DFT results

Formula  Space group  System  Functional  Result
TaAl₂CaS₆  P2₁, No. 4  -  r²SCAN  average volume per atom 22.6 Å³ per atom
Zn₃HgSe₃S (221)  Cm, No. 8  -  r²SCAN+rVV10  surface energy per unit area 0.50 J m-2
Y₃O₅  C2, No. 5  -  r²SCAN  density 4.79 g/cm3; formation energy ΔEcp relative to the most competing phases 94 meV atom⁻¹; cohesive energy (E_coh) 6.86 eV/atom
V₅La₂Sb₃  P3̄m1, No. 164  -  r²SCAN+rVV10  formation energy -0.46 eV/atom
CuPd₃Ni₂  C2/m, No. 12  -  r²SCAN  formation energy -0.01 eV/atom
NbFeC2  R-3m  -  r²SCAN  modulus of elasticity in shear 189 GPa; Young's modulus E 466 GPa
HfGaN  Pma2, No. 28  no spin  r²SCAN  formation energy -1.22 eV/atom
MgNi4Zn3  I4/mmm  -  r²SCAN  bulk elastic modulus 150 GPa
V₃Ti₄LiN₈  R3̄m, No. 166  -  r²SCAN  calculated E_gap 0.00 eV
NiRb₂As₂  Cmcm, No. 63  -  HSE06  calculated direct gap Eg^dir 1.58 eV; calculated band-gap energy (incl. SOC) 1.54 eV
Al₂SeF₄  Cmmm, No. 65  -  r²SCAN+rVV10  net magnetic moment μ 0.00 μB per atom
InMgLa₂  Fm3̄m, No. 225  -  r²SCAN  formation energy -0.41 eV/atom
AuCuAgNaS₂  Cc, No. 9  -  r²SCAN  average volume per atom 20.3 Å³ per atom
Mn₂SrAs₂  P3̄m1, No. 164  -  r²SCAN  average volume per atom 23.2 Å³ per atom
Hf2Ti6MnB18  R-3m  -  r²SCAN  site magnetic moment (max.) 3.28 Bohr magnetons; saturation magnetization 0.17 T; Fermi-level spin polarization magnitude 42 %; ferromagnetic stabilization energy relative to the lowest competing magnetic order 47 meV per magnetic atom
Hf₂GaO₄  Imm2, No. 44  -  r²SCAN  net magnetic moment μ 0.00 μB per atom